We ran PBE+D3(BJ) on a free-standing 2D crystal of Bi2SeTe2 (2L, parallel, top-layer Te over bottom-layer Bi) and found that its a is 4.262 Å, its average nearest-neighbor distance is 3.047 Å, its thickness d from the bottommost to the topmost atom is 17.54 Å and its center-to-center interlayer distance is 10.28 Å.

When PbS (Fm-3m) is measured, a = 5.93 Å (single crystal, 300 K) and the density is 7500 kg/m³ (cubic, 299 K). We ran PBE on galena (PbS) (Fm-3m) and found that its a is 6.007 Å, its ρ_calc is 7.330 g cm⁻³, its average nearest-neighbor distance is 3.004 Å and its mean nearest-neighbour (NN) distance of sulfur for a coordination number of 6 is 3.004 Å.

When a free-standing 2D crystal of C (two monolayers in the same orientation, carbon above carbon) is calculated with rev-vdW-DF2, the a is 2.468 Å, the average nearest-neighbor distance is 1.425 Å, the thickness d from the bottommost to the topmost atom is 3.574 Å and the center-to-center interlayer distance is 3.574 Å.

We ran PBE+D3(BJ) on a free-standing 2D crystal of InGaSSe and found that its a is 3.803 Å, its average nearest-neighbor distance is 2.514 Å and its thickness d from the bottommost to the topmost atom is 5.051 Å.

We ran r²SCAN on orthorhombic CsSnIClBr (Pmmm, No. 47) (3/3 superlattice) and found that its a is 5.842 Å and its unit-cell parameter b is 5.879 Å.

We ran r2SCAN+D3(BJ) on monoclinic Mo4S4Se3Te (Pm, No. 6) and found that its a is 5.635 Å, its unit-cell parameter b is 3.261 Å, its c-axis length is 12.88 Å, its ρ_calc is 6.150 g cm⁻³, its average nearest-neighbor distance is 2.459 Å and its β (conventional cell) is 90.41 °.

When trigonal YGaN2 (P3m1, No. 156) is calculated with PBEsol, the a is 3.520 Å, the c-axis length is 5.450 Å, the ρ_calc is 5.300 g cm⁻³, the average nearest-neighbor distance is 2.020 Å and the mean nearest-neighbour (NN) distance of gallium for a coordination number of 4 is 2.049 Å.

We ran rev-vdW-DF2 on a free-standing 2D crystal of WTe2 (bilayer, 180° twist, Te on top of W) and found that its a is 3.547 Å, its average nearest-neighbor distance is 2.742 Å, its thickness d from the bottommost to the topmost atom is 10.72 Å and its center-to-center interlayer distance is 7.074 Å.

We ran PBEsol on ZrSnS4 (Cmmm) and found that its a is 8.507 Å, its unit-cell parameter b is 8.625 Å, its c-axis length is 3.719 Å, its ρ_calc is 4.116 g cm⁻³, its average nearest-neighbor distance is 2.507 Å and its mean nearest-neighbour (NN) distance of sulfur for a coordination number of 3 is 2.538 Å.

When orthorhombic TiNbSi2 (Immm, No. 71) is calculated with PBE, the a is 3.573 Å, the unit-cell parameter b is 4.542 Å, the c-axis length is 7.538 Å, the ρ_calc is 5.346 g cm⁻³, the average nearest-neighbor distance is 2.585 Å and the mean nearest-neighbour (NN) distance of titanium for a coordination number of 12 is 2.812 Å.

As measured, Pt (Fm-3m) has a = 3.93 Å and a density of 21.45 g/cm³ (pure). We ran PBE on Pt (Fm-3m) and found that its a is 3.968 Å, its ρ_calc is 20.74 g cm⁻³, its average nearest-neighbor distance is 2.806 Å and its mean nearest-neighbour (NN) distance of platinum for a coordination number of 12 is 2.806 Å.

When a free-standing 2D crystal of SnS2 (bilayer, 180° twist, S on top of Sn) is calculated with PBE+D3(BJ), the a is 3.665 Å, the average nearest-neighbor distance is 2.585 Å, the thickness d from the bottommost to the topmost atom is 8.812 Å and the center-to-center interlayer distance is 5.843 Å.